A kink in the {100}-microfaceted close-packed step (A step) on the (111) surface of copper (Cu) in Fm-3m (unreconstructed, from the vicinal (659) surface with kinks 8.8 Å apart and terraces 8.3 Å wide) was studied in LDA on rescaled PBEsol geometries (remark: the same calculation in r2SCAN+rVV10 missed its lab check), where its average thermal kink spacing estimated at 25 °C for non-interacting kinks equals 58 nm. Within r2SCAN+rVV10 on rescaled PBEsol geometries, a kink in a ledge lying along [1-11] on the (110) surface plane of molybdenum (Mo) in Im-3m (unreconstructed, from the vicinal (17 14 -5) and (15 10 -3) surfaces with kinks 11.7 and 9.9 Å apart and terraces 9.1 and 8.7 Å wide, mean of its two sorts of kink) (remark: this method missed its lab check) is found to have an average thermal kink spacing estimated at 25 °C for non-interacting kinks of 51000 nm and an average thermal kink spacing estimated at 200 °C for non-interacting kinks of 440 nm. Within r2SCAN+rVV10 on rescaled PBEsol geometries, a kink in a ledge lying along [011] on the (100) surface plane of silver (Ag) in Fm-3m (unreconstructed, from the vicinal (29 -5 3) surface with kinks 11.5 Å apart and terraces 10.4 Å wide) (remark: this method missed its lab check; not converged with the slab's thickness or the k-mesh) is found to have an average thermal kink spacing estimated at 25 °C for non-interacting kinks of 9.8 nm. A kink in the {100}-microfaceted close-packed step (A step) on the (111) surface of platinum (Pt) in Fm-3m (unreconstructed, from the vicinal (15 13 23) surface with kinks 12.5 Å apart and terraces 9.1 Å wide) was studied in RPBE on rescaled PBEsol geometries (remark: the same calculation in r2SCAN+rVV10 missed its lab check), where its average thermal kink spacing estimated at 25 °C for non-interacting kinks equals 24 nm, its average thermal kink spacing estimated at 200 °C for non-interacting kinks equals 3.8 nm and its average thermal kink spacing estimated at 400 °C for non-interacting kinks equals 1.6 nm.